1. amorphous SiO2 with 4.1 OH per nm², full inhibitor layer of 3-hexyne (bound by hexyne + H* → C6H11*), 1.45 nm² cell, 3.4 molecules per nm²: optB88-vdW//r2SCAN+rVV10 (remark: r2SCAN+rVV10 missed its lab check on layers' densities and losses; one patch of a glass that a learned potential made; the layer with a gap isn't in its best packing; the slab has a lower form; this layer may not form) adsorption reaction energy of the weakest-bound molecule in the layer (negative = exothermic) -1.67 eV
2. surface reaction CH2CH_ads → CH2_ads + CH_ads on C54 TiSi2(111), Si termination: harmonic transition-state theory on r2SCAN+rVV10//rev-vdW-DF2 (remark: the same calculation in rev-vdW-DF2 missed its lab check on barriers) decadic logarithm of the forward rate coefficient in s⁻¹ at 200 °C 1.3, decadic logarithm of the forward rate coefficient in s⁻¹ at 300 °C 3.4, decadic logarithm of the forward rate coefficient in s⁻¹ at 400 °C 4.9, log10 of the backward rate constant in site⁻¹ s⁻¹ at 300 °C and unit coverages 4.8
3. amorphous InGaZnO4 of low density (4.75 g/cm³), In atom (bonded to 6 O; 2.97 Å from the defect) at interstitial H (charge +1; as a hydroxyl; nearest metals Zn at 2.4 Å, Ga at 2.5 Å, Ga at 2.6 Å, In at 2.8 Å and In at 3.0 Å): LAK on r2SCAN geometries (remark: such values missed their lab check, which had only other elements; a learned potential made the glass; includes a lasting rearrangement of the glass; the sign means little, as η is near 1) QCC C_Q for In-115 238 MHz
4. monoclinic HfO2 (P21/c), F on O's site next to F on O's site, charge -1, spin 1/2, on the O site with 3 Hf at a mean 2.08 Å and the O site with 3 Hf at a mean 2.08 Å, about C1 symmetry, nucleus: Hf with 7 O at 2.07 to 2.24 Å, 3.34 Å from the atom with the most spin: DFT-HSE06 N↑ − N↓ in the atom's Voronoi cell 0.051 electrons, PAW-sphere s spin population of the atom 0.001 electrons, integrated p spin density inside the atomic PAW sphere 0.001 electrons, atomic d spin population ρ_d (PAW sphere) 0.046 electrons